Simulation summary

| crystal | system | functional | remark | initial-state O 1s binding-energy shift from the perfect crystal (one atom 1.4 Å from the defect's centre) [eV] | initial-state O 1s binding-energy shift from the perfect crystal (one atom 1.7 Å from the defect's centre) [eV] | initial-state O 1s binding-energy shift from the perfect crystal (one atom 2.5 Å from the defect's centre) [eV] | initial-state O 1s binding-energy shift from the perfect crystal (one atom 2.7 Å from the defect's centre) [eV] | initial-state O 1s binding-energy shift from the perfect crystal (one atom 2.9 Å from the defect's centre, the lower in value of 2 sorts there) [eV] | initial-state O 1s binding-energy shift from the perfect crystal (one atom 2.9 Å from the defect's centre, the higher in value of 2 sorts there) [eV] |
|---|---|---|---|---|---|---|---|---|---|
| baddeleyite-type HfO$_{2}$ | Mg$_{Hf}$–Y$_{Hf}$, in the q = -1 charge state | r²SCAN | such values missed their lab check | -0.81 | 1.90 | -0.52 | -0.66 | -0.33 | 2.24 |